DFT results

Task: estimate the DFT (r2SCAN) result for the (107) surface of Fe3Co2 (I4/mmm).
Answer: γ_surf 2.76 J/m2